Formula & Space group & System & Method & Remark & Result \\
\hline
SrMg3TiN4 & #88 & aluminum replacing magnesium, 16f site at (0.02, 0.41, 0.06) & r2SCAN with HSE06 band edges & - & zero-phonon line for hole capture in charge state 0 3.18 eV; E_rel (h⁺ capture at q = 0) 0.61 eV; average phonon energy for hole capture in charge state 0 60 meV; lower bound to the Huang-Rhys S factor for hole capture at a centre in charge state 0 10.1; classical activation energy for non-radiative capture of a hole by the defect with charge 0 2.73 eV; Eem (radiative h⁺ capture, initial charge 0) 2.58 eV \\
Ca3NiAg & #11 & (100) face, terminated by Ag over Ca & DFT (r2SCAN) & - & electron work function 3.01 eV \\
CdSi0.25Ge0.75As2 & #122 & randomly mixed alloy & hybrid DFT (HSE06) & - & computed bandgap bowing coefficient b 0.12 eV \\
Fe6GeSi & P4/mmm & (101) surface, ending in half a plane of Fe over 2 Fe, 2 Fe and GeSi & DFT (r2SCAN) & - & electron work function 4.09 eV \\
BaBOF3 & #14 & (010) face, terminated by F over B, from the bulk band edges & hybrid DFT (HSE06) & - & IP 11.09 eV \\
Sn0.625V0.375O2 & #136 & randomly mixed alloy & r2SCAN+U & - & alloy formation energy relative to the end members 32.0 meV/atom; interaction parameter Ω 0.410 eV per shared site; net spin moment ms 0.12 μB per atom; mass per unit volume 6.17 g/cm³; excess volume relative to Vegard's law 0.3 % \\
Cu3In3SiSe8 & #81 & (100) face, terminated by a half layer of CuIn2 over 2 Se & r2SCAN+rVV10 & - & perpendicular relaxation of the outermost copper atoms away from the slab's central plane -1.16 Å \\
hexagonal La2O3 & - & C_{i} migration, +4 charge state & DFT (r2SCAN) & The lowest form's or the saddle's largest moves, in the smaller cell and then in HSE06, add up to over 0.8 Å, so HSE06's value is less sure; this method missed its lab check & (0 0 1) in-plane migration barrier 1.44 eV \\
zinc-blende GaSb & - & N_{i} migration, -1 charge state & DFT (r2SCAN) & r2SCAN's barrier changed by -0.35 eV from the smaller supercell to the larger, so it may not be converged in the cell's size; The final single points moved r2SCAN's barrier by +0.31 eV, so it depends on the k-points, or on which electronic state a run finds & 3D migration energy barrier Em 1.14 eV \\
BaBPO5 & #154 & potassium replacing barium & r2SCAN with HSE06 band edges & further charges may be stable & luminescence band width at room temperature for capture of an electron by the defect with charge 0 0.81 eV \\
2H-WS2 & #194 & iron interstitial & hybrid DFT (HSE06) & - & emission FWHM at room temperature for hole capture in charge state 0 0.24 eV \\
Fe3PtN & Pm-3m & (111) surface, ending in half a plane of N over Fe3Pt & DFT (r2SCAN) & - & electron work function 5.30 eV \\
BaTa2O6 & #51 & (001) face, terminated by a half layer of O over O, from the bulk band edges & DFT (r2SCAN) & - & CBM depth below vacuum 3.89 eV \\
Ni2Pd5 & #139 & (101) face, terminated by a half layer of Pd over Pd and Ni & DFT (r2SCAN) & - & magnetic moment within the atomic spheres of the uppermost Pd atoms 0.36 μ_B; magnetic moment within the atomic spheres of the uppermost Ni atoms 1.10 μ_B \\
Ca2Hf7O16 & #148 & (01-12) face, terminated by O over O and Hf, from the bulk band edges & DFT (r2SCAN) & - & CBM depth below vacuum 1.46 eV \\
zinc-blende AlAs & - & Ag_{i} migration, +1 charge state & DFT (r2SCAN) & - & energy barrier for migration in three dimensions 0.30 eV \\